Simulation summary

Formula, Space group, System, Theory, Remark, Result, expt.
InAl3N3As, P3m1, -, DFT (PBEsol), -, density of electronic states g(E) within roughly 0.2 eV on either side of the Fermi level 0.115 states/eV per atom, -
Ag2AuSn, P3m1, on the lattice of Ag2CuSn, DFT-LDA, doubtful, density of electronic states g(E) within roughly 0.2 eV on either side of the Fermi level 0.297 states/eV per atom, -
Fe₄Co, "I4/mmm, #139", -, DFT-LDA, -, density of electronic states g(E) within roughly 0.2 eV on either side of the Fermi level 0.747 states/eV per atom; spin polarisation of the electronic states near the Fermi level 20.01 %; max. atomic spin moment m_s 2.542 Bohr magnetons, -
Ti2TaVC4, C2/m, -4.5% biaxial strain in the (001) plane, PW91, -, density of electronic states g(E) within roughly 0.2 eV on either side of the Fermi level 0.352 states/eV per atom, -
rock-salt titanium nitride, -, -, PW91, -, density of electronic states g(E) within roughly 0.2 eV on either side of the Fermi level 0.425 states/eV per atom; ⟨v_F⟩ 7.014 10⁵ m/s, -
NbWSe₄, "P-6m2, #187", -3% uniaxial strain along [1-100], GFN1-xTB (tight binding), -, density of electronic states g(E) within roughly 0.2 eV on either side of the Fermi level 0.758 states/eV per atom; E_strained − E_unstrained 5.699 meV per atom; axial stress under uniaxial loading (tensile positive) -3.358 GPa, -
CuGaAl, "Fmmm, #69", "+3% biaxial strain in the (001) plane, other dimensions held", DFT (PBEsol), -, density of electronic states g(E) within roughly 0.2 eV on either side of the Fermi level 0.356 states/eV per atom; E_strained − E_unstrained 17.57 meV per atom; mean in-plane stress σ_∥ (positive = tensile) 6.006 GPa, -
Pb2Si3C2Ge3, R3m, on the lattice of Sn2Si3C2Ge3, DFT (PBE), -, density of electronic states g(E) within roughly 0.2 eV on either side of the Fermi level 0.196 states/eV per atom, -
NiSn, "Pnma, #62", -, r2SCAN+rVV10, -, density of electronic states g(E) within roughly 0.2 eV on either side of the Fermi level 0.268 states/eV per atom, -
Ni₂Cu₃, "C2/m, #12", "-3% uniaxial strain along [100], other dimensions held", r2SCAN meta-GGA, "doubtful: the average over energy may be far from the value at the Fermi level itself, and can even change the other way", density of electronic states g(E) within roughly 0.2 eV on either side of the Fermi level 0.711 states/eV per atom, -
TiNb₃CN₃, "P4/mmm, #123", +1% biaxial strain in the (001) plane, r2SCAN meta-GGA, "doubtful: the k-mesh, or the interpolation on it, may be too coarse", density of electronic states g(E) within roughly 0.2 eV on either side of the Fermi level 0.492 states/eV per atom, -
Pt, Fm-3m, -, DFT (PBE), -, density of electronic states g(E) within roughly 0.2 eV on either side of the Fermi level 1.886 states/eV per atom; ⟨v_F⟩ 4.082 10⁵ m/s; Hill-averaged shear modulus G_H 56.80 GPa; Hill-averaged Young's modulus 158.2 GPa; c11 302.3 GPa; c12 216.5 GPa, "shear modulus = 61 GPa (fcc), Young's modulus = 170 GPa (fcc, 293 K), C11 = 347 GPa (fcc), C12 = 250.7 GPa (cubic, single crystal)"